Computed values

compound; space group; system; method; remark; surface energy [J m-2]
Zr2AuAl2(1 0 0); P4/mbm, #127; 9.8 Å film; HISS+SOC; doubtful: it includes the strain energy of another functional's geometry; 2.07
Hf2TiMoN2(0 1 0); Amm2, #38; 3.7 Å film; r2SCAN; -; 2.72
CdAlSbS(11-20); R3m, #160; 6.4 Å film; r2SCAN+SOC; doubtful: it includes the strain energy of another functional's geometry; 0.51
Fe6Co(0001); R-3m, #166; 11.3 Å film; BEEF-vdW; doubtful: it includes the strain energy of another functional's geometry; 2.76
LuLaO2(11-20); R-3m, #166; 5.1 Å film; HSE06; doubtful: it includes the strain energy of another functional's geometry; 1.44
Fe5Ir(0 1 0); Cmmm, #65; 17.3 Å film; PBEsol; -; 3.05
Ag2CuAl2(10-11); R-3m, #166; 7.4 Å film; r2SCAN; doubtful: the reference from which the result counts may be unsound; 1.03
Zr4CrZn3(1 1 0); P4/mmm, #123; 11.6 Å film; LDA; doubtful: it includes the strain energy of another functional's geometry; 2.20
Ti2WB2(1 0 0); P4/mbm, #127; 6.0 Å film; HSE06; doubtful: it includes the strain energy of another functional's geometry; 3.66
ordered Mg0.5Zn0.5O(1 0 0); Pmmn, #59; 9.0 Å film; SevenNet-0 (machine-learned potential); -; 1.73
MgGa2(0001); P6_3/mmc, #194; 13.6 Å film; r2SCAN+SOC; -; 1.45
GaAl2BP4; P3m1; (11-20) surface, 9.2 Å film; r2SCAN; -; 0.61
SrAgZnSi2(1 0 0); I-4m2, #119; 8.5 Å film; MACE-MPA-0 (machine-learned potential); -; 0.91
Ga2STe2(1 0 0); Imm2, #44; 6.2 Å film; HSE06; -; 0.33
AuNiSb; F-43m; (110) surface, 10.6 Å film; LDA; doubtful: it includes the strain energy of another functional's geometry; 1.16
BaAg2SiSe2Te2(1 1 0); Fmm2, #42; 7.3 Å film; rMS-RPBEl; doubtful: it includes the strain energy of another functional's geometry; 0.07